At the DFT (r2SCAN) level, the Si adatom on a ThSi2-type LaSi2(101) surface whose outermost layer is silicon (ideal truncation of the bulk crystal) (remark: not checked against measurements; its lowest form is Si vacancy plus 2 × Si adatom; a lower path may exist; another, rearranged cut of this plane is lower; this ideal face wouldn't be stable in equilibrium) shows a Vineyard attempt frequency across [010] of 15 THz and a size of the imaginary frequency along the reaction coordinate at the transition state, jump across [010] of 3.6 THz. According to PBE0-D3(BJ)//ωB97X-D3(BJ), the gas-phase dissociative ionization e⁻ + HfCpBr3 → HfBr3 + Cp⁺ + 2 e⁻ (remark: not checked against measurements) has a thermodynamic threshold (T = 0 K) of 12.74 eV. According to harmonic transition-state theory on rev-vdW-DF2, the reaction Ru(chd)* + O* → Ru(cyclo[CH2CHCHCHCHCH])* + OH* on Ru(0001) (chd: 1,3-cyclohexadiene) (remark: this method missed its lab check on barriers) has a log10 of the forward rate constant in s⁻¹ at 200 °C, per site at unit coverages of 0.5, a log10 of the forward rate constant in s⁻¹ at 300 °C, per site at unit coverages of 2.7, a log10 of the forward rate constant in s⁻¹ at 400 °C, per site at unit coverages of 4.3 and a 300 °C reverse rate constant per site at unit coverages, log10(k/s⁻¹) of 4.9. According to HISS, an As_Si-H_i pair in low quartz (silicon dioxide) (spin magnetic moments of 1 and 0 μB in charge states +1 and 0, respectively, metastable in charge state +1) (remark: it has rearranged away from the named sites; one charge is never the lowest (negative U)) has a ΔQ (+1/0) of 4.54 amu^½ Å and a largest atomic displacement between the +1 and 0 charge states of 1.63 angstrom. At the r2SCAN+rVV10//rev-vdW-DF2 level, the reaction Ni(Me-amd)* → Ni(CH3NC(CH3)NCH2)* + H* on Ni/Si-terminated NiSi(111) (Me-amd: N,N'-dimethylacetamidinate) (remark: the same calculation in rev-vdW-DF2 missed its lab check; the barrier may be too low, as DFT didn't follow the whole path) shows an ETS − EIS, with the adsorbed reactant as initial state of 1.31 eV. At the rev-vdW-DF2 level, Mo(HCl)NCl4 adsorbed on Mo/N-terminated β-Mo2N(001) shows a q_ads (Bader) of -2.32 e, a Δφ on adsorption at 1.08 nm² per adsorbate of -0.19 eV and a top harmonic vibrational frequency of the adsorbed species of 2764 cm-1. According to hybrid DFT (HSE06), interstitial C near the interface of SiO2 on the polar faces of 4H-SiC (4.5 Å into the amorphous SiO2 from interface 2, the C face, (000-1), of 4H-SiC against SiO2, bonded to 1 O + 1 Si at charge +2, bonded to 1 O + 2 Si at charge -2) (remark: one site in one model) has a total spin magnetisation in charge state +1 of 1 μB, a closest-neighbor bond length of the C atom, to O, charge state +1 of 1.165 angstrom, an IAO-based partial atomic charge on C at total charge +1 of -0.04 e and a maximum Hirshfeld spin moment on a single atom (O), charge state +1 of 0.39 μB. At the harmonic transition-state theory on rev-vdW-DF2 level, the reaction Mo((CH3)3CN)2(CH3NCH2)(N(CH3)2)* → Mo((CH3)3CN)2(N(CH3)2)* + CH3NCH2* on Mo(110) (remark: this method missed its lab check on barriers; the barrier may be too low, as DFT didn't follow the whole path) shows a log10(k1/s⁻¹), forward step, T = 200 °C of 7.3, a log10(k1/s⁻¹), forward step, T = 300 °C of 8.2, a log10(k1/s⁻¹), forward step, T = 400 °C of 8.8 and a 300 °C reverse rate constant per site at unit coverages, log10(k/s⁻¹) of -0.4. At the LAK on r2SCAN geometries level, an O atom (bonded to 2 In and 1 Zn; 3.73 Å from the defect) at interstitial H (charge -1; as a hydroxyl; nearest metals Ga at 2.4 Å, In at 2.5 Å, Zn at 2.6 Å, In at 2.6 Å and Ga at 3.5 Å) in non-crystalline InGaZnO4 formed by cooling at 3 kelvin per picosecond (remark: such values missed their lab check; a learned potential made the glass; metals trap two of the electrons, and in HSE06 such forms are almost never as stable as charge +1; includes a lasting rearrangement of the glass) shows a ¹⁷O quadrupole coupling constant (C_Q) of 4.62 MHz. According to LDA on r2SCAN+rVV10 geometries, a free-standing HfO2 slab (parent phase: tetragonal P42/nmc, orientation: (101), cation layers: 6) (indexed on a 3.6 × 3.6 × 5.2 Å cell, bare, doped with 2 N for O and 1 O vacancy per 45 Å² cell, dopants in the outermost cation layer) (remark: the same calculation in r2SCAN+rVV10 missed its lab check; the doped film is only metastable; the doped film is only metastable with the dopants in the middle) has an energy of segregation from the center of the slab (negative if exothermic) of -0.273 eV per N. According to DFT (r2SCAN), an O atom (bonded to 2 In, 1 Ga and 1 Zn at 1.93 to 2.16 Å) (the higher in coupling of 2 such) in a-InGaZnO (In:Ga:Zn = 2:1:1) (quenched, defect-free, sample ID 2) (remark: such values missed their lab check; a learned potential made the glass; the sign means little, as η is near 1) has a ¹⁷O quadrupole coupling constant (C_Q) of -0.89 MHz and an asymmetry ηQ of the quadrupole coupling tensor of 0.99. At the r2SCAN + SOC + Boltzmann transport with a constant relaxation time level, Zr5Pd9P7 (Amm2) (DFT-r2SCAN optimised structure, a0 < c0 < b0) (remark: the same calculation in r2SCAN missed its lab check on Hall coefficients for a constant mean free path; a component's sign depends on the scattering that is assumed) shows an ordinary RH at 295 K (H ∥ a, low-field limit, negative if electron-like) of -1.54 ×10⁻¹⁰ m³/C, a 295 K ordinary Hall coeff. (low field, B along b, − for electrons, + for holes) of -4.47 ×10⁻¹⁰ m³/C, a low-field ordinary RH (295 K, H ∥ c) of 49.3 ×10⁻¹⁰ m³/C and a direction-averaged ordinary low-field Hall coefficient RH at 295 K (negative for electrons) of 14.4 ×10⁻¹⁰ m³/C. At the r2SCAN+rVV10 level, a-Al2O3 with surface OH (rearranged structure) after OH → Br exchange at 0.9 sites/nm² (A = 1.11 nm² per surface cell) (remark: one patch of a glass that a learned potential made) shows a mean net atomic charge (Bader) before modification, surface Al that gains 1 added Br neighbours of 2.57 e, a final-state mean Bader charge of surface aluminum bonded to 1 added Br of 2.54 e, a mean d(Al–O) of intact back bonds, pre-modification, surface Al receiving 1 added Br of 1.824 angstrom and a mean bond distance from surface Al carrying 1 added Br to its back-bonded O neighbors, intact bonds, after modification of 1.805 angstrom. At the B2GP-PLYP-D3(BJ)//ωB97X-D3(BJ) level, the gas-phase dissociation InMeCl → InCl + CH3 (remark: not checked against measurements) shows a D_0 of 0.49 eV. According to rev-vdW-DF2, Ru in place of one Si atom 0.6 Å below the Si-terminated hexagonal MoSi2(10-11) surface (remark: this method missed its lab check on pure metals) has a Ru_Si defect formation energy with chemical potentials from solid Ru and solid Si of 1.48 eV and an energy of the impurity at this site relative to the same kind of site 4.5 Å deep (negative means more stable here) of -0.62 eV. According to PBE0-D3(BJ)//ωB97X-D3(BJ), the gas-phase dissociative electron attachment e⁻ + GaH(NMe2) → GaH⁻ + NMe2 (remark: not checked against measurements) has a thermodynamic threshold (T = 0 K) of 1.42 eV. At the optB88-vdW//rev-vdW-DF2 level, the surface reaction AlHCl_ads → AlH_ads + Cl_ads on single-crystal Ni(111) (remark: the same calculation in rev-vdW-DF2 missed its lab check) shows an ETS − EIS, with the adsorbed reactant as initial state of 0.11 eV. According to ωB97X-D3(BJ), gaseous Si(CF3)3⁻ (singlet, anion of: tris(trifluoromethyl)silicon) has a net Hirshfeld charge on the Si atom of -0.09 e and a Hirshfeld charge on each trifluoromethyl ligand of -0.30 e. At the rev-vdW-DF2 level, Cl loss from HfCl4* to give HfCl3* and Cl* on the Si-terminated (210) facet of HfSi (axis convention b < c < a) (remark: this method puts whole depositions too far uphill) shows a reaction energy for separately adsorbed reactants and products of 0.08 eV. According to r2SCAN with semicore states, a Zn atom (bonded to 4 O at 1.92 to 2.09 Å) in amorphous In-Ga-Zn oxide (In:Ga:Zn = 1:1:2) (defect-free, quenched sample 5) (remark: such values missed their lab check; a learned potential made the glass; the sign means little, as η is near 1) has a zinc-67 quadrupolar coupling C_Q of -14.3 MHz. According to harmonic transition-state theory on RPBE//rev-vdW-DF2, the splitting of SiH3SiHSiH3* into SiH3SiH* and SiH3* on the NbSi2(10-12) surface with silicon as the outermost layer has a log10(k1/s⁻¹), forward step, T = 200 °C of 10.1, a log10(k1/s⁻¹), forward step, T = 300 °C of 10.6, a log10(k1/s⁻¹), forward step, T = 400 °C of 11.0 and a 300 °C reverse rate constant per site at unit coverages, log10(k/s⁻¹) of 8.7. According to r2SCAN-D4//rev-vdW-DF2, the sublimation Cu4(C3H9O3P)4(O2CCF3)4(s) → Cu4(C3H9O3P)4(O2CCF3)4(g) (C3H9O3P has SMILES COP(OC)OC) (molecular crystal in P-1 with Z = 2 in the primitive cell, ordered approximant of a disordered structure) (remark: the same calculation in rev-vdW-DF2 missed its lab check on differences between like compounds) has a static sublimation energy without vibrational contributions of 214.5 kJ/mol, a Δ_subH at 298 K of 207.8 kJ/mol and a dispersion component (D4) of the static energy of sublimation of 130.9 kJ/mol. At the DFT-PBEsol level, a lone copper atom adsorbed on the (100) plane of its own fcc crystal (Cu) (ideal truncation of the bulk crystal) (remark: the same calculation in r2SCAN missed its lab check) shows a hopping barrier of 0.62 eV and an activation energy of diffusion, formation plus migration of 1.32 eV. At the HISS level, an O vacancy next to 2 substitutional N on 2 neighboring O sites, near the interface of amorphous HfO2 on amorphous In2O3 (in the amorphous In2O3, 1.3 Å away from interface 1) (remark: one site in one model; a nearby site is lower; a lower state of another sort isn't counted; the same calculation in HSE06 missed its lab check) shows a (+4/+2) charge transition level above the a-In2O3 VBM of 1.68 eV. According to CCSD(T)//ωB97X-D3(BJ), the gas-phase ion-pair formation e⁻ + ZnH(SiMe3) → Zn(SiMe3)⁺ + H⁻ + e⁻ (remark: not checked against measurements) has a thermodynamic threshold (T = 0 K) of 8.45 eV. At the RPBE//rev-vdW-DF2 level, an adlayer of TaCp on N-terminated ε-TaN(10-11) (lateral cell area: 1.12 nm²) (remark: not checked against measurements) shows an integral formation energy per adsorbate at 0.9 nm⁻², Ta(s)/CH4(g)/H2(g) references of 5.40 eV, an integral formation energy per adsorbate at 1.8 nm⁻², Ta(s)/CH4(g)/H2(g) references of 5.45 eV, an integral formation energy per adsorbate at 2.7 nm⁻², Ta(s)/CH4(g)/H2(g) references of 5.66 eV, an integral formation energy per adsorbate at 3.6 nm⁻², Ta(s)/CH4(g)/H2(g) references of 5.84 eV and an integral formation energy per adsorbate at 4.5 nm⁻², Ta(s)/CH4(g)/H2(g) references of 6.46 eV. According to ωB97M-V without VV10//ωB97X-D3(BJ), gaseous GeOBr (name: bromooxogermanium) has a dipole moment μ of 2.72 D. According to harmonic transition-state theory on rev-vdW-DF2, the reaction CH* → C* + H* on Si-terminated ZrSi2(021) (axes c < a < b) (remark: this method missed its lab check on barriers) has a log10(k1/s⁻¹), forward step, T = 200 °C of -3.0, a log10(k1/s⁻¹), forward step, T = 300 °C of -0.1, a log10(k1/s⁻¹), forward step, T = 400 °C of 1.9 and a 300 °C reverse rate constant per site at unit coverages, log10(k/s⁻¹) of 0.0. According to ωB97X-D3(BJ), gaseous InHMe2⁻ (doublet, anion of: hydridodimethylindium) has a net Hirshfeld charge on the In atom of -0.02 e, a Hirshfeld (stockholder) charge of the terminal H directly attached to the central In of -0.24 e, a Hirshfeld charge per methyl ligand of -0.37 e, a Hirshfeld spin on In of 0.77, an unpaired spin population on the terminal H of the central In from Hirshfeld analysis of 0.06 and a Hirshfeld spin population on each methyl ligand of 0.09. According to DFT (r2SCAN), C at the Rh/TaN coincidence phase boundary, (111) plane of Rh against the Ta-terminated (0001) plane of WC-type TaN (area per solute 1.00 nm², supercell with 16:13 surface cells, rotation angle 13.9°, in-plane strains in TaN of 1.5% and 1.5%) (remark: not checked against measurements; an idealized interface, with no sites tried inside the TaN) has a min E_seg vs. interstitial solute in bulk Rh (E_seg < 0: segregation favored) of -0.78 eV. According to r2SCAN+rVV10, a shorted capacitor of monoclinic (P21/c) HfO2 (001) between Ti-ended TiN(111) electrodes (8 cation planes thick, clamped to the polar phase's lattice, twofold axis a along the polar phase's long axis, rock-salt TiN strained to fit the film, abrupt single-domain model, at the narrower of its two interfaces) (remark: not checked against measurements) has a number of contacts per unit area between film O and electrode Ti atoms of 20.4 per nm², a minimum distance between O in the film and Ti in the electrode of 2.07 angstrom, an average O–Ti contact length (O in the film, Ti in the electrode) of 2.23 angstrom, a number of contacts per unit area between film Hf and electrode Ti atoms of 25.5 per nm², a minimum distance between Hf in the film and Ti in the electrode of 2.75 angstrom and an average Hf–Ti contact length (Hf in the film, Ti in the electrode) of 3.27 angstrom. At the optB88-vdW//rev-vdW-DF2 level, the (001) face of Al3Ti (titanium trialuminide) (I4/mmm) (outer planes as cut: AlTi/Al2/AlTi/Al2 at depths of 0.0/2.2/4.3/6.5 Å, axes: 3.8 × 3.8 × 8.6 Å) (remark: not checked against measurements) shows a surface energy γ (at mid-range chemical potentials) of 2.30 J/m^2.